First-principles data

When Mg₂PtSn (P4/mmm) is calculated with PBEsol (remark: doubtful), the mean Fermi velocity is 7.880 10⁵ m/s. We ran LDA on ordered Ge₀.₅Si₀.₅ (Iba2) and found that its density of states within about 0.2 eV of the Fermi level is 0.156 states/eV per atom.